Calculated properties

We ran r2SCAN-D4//ωB97X-D3(BJ) on the gas-phase dissociative electron attachment e⁻ + Ga(OEt) → Ga⁻ + OEt (remark: not checked against measurements; an atom's spin-orbit lowering may be too small; a structure keeps a stray imaginary mode) and found that its thermochemical onset at 0 K is 3.50 eV. When the gas-phase dissociative ionization e⁻ + W(OMe)2 → W(OMe)⁺ + OCH3 + 2 e⁻ is calculated with r2SCAN-D4//ωB97X-D3(BJ) (remark: not checked against measurements; a ground state's spin is unsure), the thermochemical onset at 0 K is 11.69 eV. When the gas-phase ion-pair formation e⁻ + tBu-dad → (CH3)3CNCHCNC(CH3)3⁺ + H⁻ + e⁻ (parent molecule: 1,4-di-tert-butyl-1,4-diazabutadiene) is calculated with PBE0-D3(BJ)//ωB97X-D3(BJ) (remark: not checked against measurements), the thermochemical onset at 0 K is 8.94 eV. We ran r2SCAN-D4//ωB97X-D3(BJ) on the gas-phase ion-pair formation e⁻ + GeMe3(CH2tBu) → GeMe3⁻ + CH2tBu⁺ (rearranged) + e⁻ (remark: not checked against measurements) and found that its thermochemical onset at 0 K is 8.35 eV. We ran ωB97M-V//ωB97X-D3(BJ) on the gas-phase dissociative ionization e⁻ + BCl2(NHtBu) → BCl2 + NHtBu⁺ (rearranged) + 2 e⁻ (remark: not checked against measurements) and found that its thermochemical onset at 0 K is 10.56 eV. We ran PBE0-D3(BJ)//ωB97X-D3(BJ) on the gas-phase dissociative ionization e⁻ + GeMeBr → GeMe⁺ + Br + 2 e⁻ (remark: not checked against measurements) and found that its thermochemical onset at 0 K is 10.62 eV. When the gas-phase dissociative ionization e⁻ + BMeI2 → BMeI + I⁺ + 2 e⁻ is calculated with PBE0-D3(BJ)//ωB97X-D3(BJ) (remark: not checked against measurements), the thermochemical onset at 0 K is 13.86 eV. We ran B2GP-PLYP-D3(BJ)//ωB97X-D3(BJ) on the gas-phase ion-pair formation e⁻ + nOctSH → CH2CH2CH2CH2CH2CH2SH⁻ (rearranged) + C2H5⁺ + e⁻ (parent molecule: 1-octanethiol) (remark: not checked against measurements) and found that its thermochemical onset at 0 K is 9.20 eV. We ran ωB97M-V//ωB97X-D3(BJ) on the gas-phase dissociative ionization e⁻ + MoCpMe → MoMe⁺ + Cp + 2 e⁻ (remark: not checked against measurements) and found that its thermochemical onset at 0 K is 10.49 eV. When the gas-phase dissociative electron attachment e⁻ + Si(CH2Ph)(OMe)3 → Si(OMe)3⁻ + CH2Ph is calculated with ωB97M-V//ωB97X-D3(BJ) (remark: not checked against measurements), the thermochemical onset at 0 K is 2.21 eV. When the loss of O⁻ from SO₂(OH) on gas-phase electron attachment to leave neutral SO(OH) is calculated with PBE0-D3(BJ)//ωB97X-D3(BJ) (remark: not checked against measurements), the thermochemical onset at 0 K is 2.43 eV. We ran PBE0-D3(BJ)//ωB97X-D3(BJ) on the gas-phase dissociative ionization e⁻ + InH2(SMe) → InH2 + SMe⁺ + 2 e⁻ (remark: not checked against measurements) and found that its thermochemical onset at 0 K is 12.16 eV. When the gas-phase DEA reaction CH₃I + e⁻ → CH₂I⁻ + H is calculated with CCSD(T)//ωB97X-D3(BJ) (remark: not checked against measurements), the thermochemical onset at 0 K is 3.15 eV. We ran ωB97M-V//ωB97X-D3(BJ) on the gas-phase ion-pair formation e⁻ + MoO2Cl(NMe2) → MoOCl(NMe2)⁺ + O⁻ + e⁻ (remark: not checked against measurements) and found that its thermochemical onset at 0 K is 12.30 eV. We ran PBE0-D3(BJ)//ωB97X-D3(BJ) on the PtCl⁺ + O + 2e⁻ channel in electron ionization of gaseous PtOCl (remark: not checked against measurements; a ground state's spin is unsure) and found that its thermochemical onset at 0 K is 13.42 eV. We ran CCSD(T)//ωB97X-D3(BJ) on the TiCl⁺ + O + 2e⁻ channel in electron ionization of gaseous TiOCl (remark: not checked against measurements; some of this molecule's thresholds have a large triples correction) and found that its thermochemical onset at 0 K is 14.22 eV. We ran CCSD(T)//ωB97X-D3(BJ) on the gas-phase dissociative electron attachment e⁻ + SiH3(NC4H8) → SiH3 + NC4H8⁻ (ligand: pyrrolidino) (remark: not checked against measurements) and found that its thermochemical onset at 0 K is 3.18 eV. When the gas-phase dissociative ionization e⁻ + Hf(MeCp)2Me(OMe) → Hf(MeCp)2Me⁺ + OCH3 + 2 e⁻ is calculated with PBE0-D3(BJ)//ωB97X-D3(BJ) (remark: not checked against measurements), the thermochemical onset at 0 K is 9.83 eV. We ran r2SCAN-D4//ωB97X-D3(BJ) on the loss of Br⁻ from TeBr₃ on gas-phase electron attachment to leave neutral TeBr₂ (remark: not checked against measurements) and found that its thermochemical onset at 0 K is -1.86 eV. When the gas-phase dissociative electron attachment e⁻ + SbMe2(SMe) → SbMe(SMe) + CH3⁻ is calculated with B2GP-PLYP-D3(BJ)//ωB97X-D3(BJ) (remark: not checked against measurements), the thermochemical onset at 0 K is 2.38 eV. When fragmentation of a free VH molecule into atomic vanadium and the H⁻ anion upon electron capture is calculated with CCSD(T)//ωB97X-D3(BJ) (remark: not checked against measurements; a ground state's spin is unsure), the thermochemical onset at 0 K is 1.63 eV. We ran ωB97M-V//ωB97X-D3(BJ) on the Ru(CO)₂⁺ + I + 2e⁻ channel in electron ionization of gaseous RuI(CO)₂ (remark: not checked against measurements) and found that its thermochemical onset at 0 K is 10.02 eV. When the dissociative (e,2e) reaction of gas-phase GeH₂F leading to neutral GeHF and the H⁺ ion is calculated with CCSD(T)//ωB97X-D3(BJ) (remark: not checked against measurements), the thermochemical onset at 0 K is 15.44 eV. When the AlHCl⁺ + F + 2e⁻ channel in electron ionization of gaseous AlHFCl is calculated with PBE0-D3(BJ)//ωB97X-D3(BJ) (remark: not checked against measurements), the thermochemical onset at 0 K is 13.99 eV.